Simulation summary

[r²SCAN] K2MgSnS4 (space group I-4): calculated density = 2.58 g/cm³, formation energy ΔE_cp relative to the most competing phases = 9 meV atom⁻¹, atomization energy per atom = 3.54 eV atom⁻¹
[r²SCAN] Li3Y3NiSi2 (lithium yttrium nickel silicide) (space group P-62m): calculated density = 3.73 g/cm³, atomization energy per atom = 3.88 eV atom⁻¹
[r²SCAN] KNdRu4P4 (space group P4/mmm): calculated density = 6.35 g/cm³, total DOS at the Fermi energy = 0.327 per eV per atom
[r²SCAN] RbPrTe4 (space group P4/nbm): calculated density = 5.41 g/cm³
[r²SCAN] rock-salt BaTe (space group Fm-3m): calculated density = 4.99 g/cm³, atomization energy per atom = 4.27 eV atom⁻¹; vs experiment: density 5.13 g/cm³ (298 K), cohesive energy 707 kJ/mol (heats of formation)
[r²SCAN] CsCdAlSe3 (cesium cadmium aluminum selenide) (space group C2): calculated density = 3.93 g/cm³, formation energy ΔE_cp relative to the most competing phases = 46 meV atom⁻¹
[GGA-PBE] intermetallic CeMg3Al5 (space group Imma): calculated density = 3.15 g/cm³, formation energy ΔE_cp relative to the most competing phases = 45 meV atom⁻¹, atomization energy per atom = 3.04 eV atom⁻¹, total DOS at the Fermi energy = 0.95 per eV per atom
[r2SCAN+rVV10] Al2SnSe4 (space group Cccm): calculated density = 4.57 g/cm³, formation energy ΔE_cp relative to the most competing phases = 27 meV atom⁻¹, atomization energy per atom = 3.94 eV atom⁻¹